An In atom (with a share of the trapped electrons; neighbours O at 2.14, 2.16, 2.18, 2.33 and 2.41 Å; nearest metal In at 2.97 Å; 2.78 Å from the defect) at interstitial H (charge -1; as a hydroxyl; nearest metals Zn at 2.5 Å, In at 2.8 Å, Ga at 2.9 Å, In at 2.9 Å and Ga at 3.5 Å) in low-density a-InGaZnO4 model with ρ = 4.75 g·cm⁻³ was studied in r2SCAN meta-GGA (remark: not checked against measurements; a learned potential made the glass; it may ionize in a larger cell; metals trap two of the electrons, and in HSE06 such forms are almost never as stable as charge +1; includes a lasting rearrangement of the glass; without the cell's charged background, about 0.2 eV higher per unit of positive charge; with the core hole its sign may differ), where its initial-state In 1s binding energy relative to the average for indium in the defect-free film equals 0.20 eV and its defect-induced initial-state shift in the In 1s binding energy of the same atom equals 0.33 eV.